formula	case	theory	length of the forming Si–I bond [Å]	Mayer bond order of the incipient Si···I bond
saddle point for the gas-phase TiHI3 + SiH4 → TiH2I2 + SiH3I ligand-exchange reaction	via the spin-singlet route	ωB97X-D3(BJ)	2.67	0.66